First-principles data

In the lab, Al2O7Si2 (metakaolinite) shows a formation enthalpy of -792.7 kcal/mol (298 K). Calculations on Al2O7Si2 (C2/m, No. 12) with HSE06 yield an E_form of -2.9 eV/atom.

Calculations on BaGeS4Sr (P2_1/m, No. 11) with r2SCAN+SOC yield an E_form of -1.7 eV/atom.

Calculations on Nb2TaW3 (P4/mmm, No. 123) with PBEsol yield an E_form of -0.1 eV/atom.

With LDA, we obtain for Zr6Ru2LiZn3 (I4mm) (remark: doubtful: it includes the strain energy of another functional's geometry) an E_form of -0.3 eV/atom.